First-principles data

Calculations on the (001) surface of TiNb2Ru6Al3 in Immm (6.5 Å film) with PBEsol (remark: doubtful) yield an average DOS within approximately ±0.2 eV of the Fermi level of 0.683 states/eV per atom.
With HSE06, we obtain for the InZr3(10-10) surface in P63/mmc, no. 194 (slab thickness = 10.8 Å) an average DOS within approximately ±0.2 eV of the Fermi level of 0.737 states/eV per atom.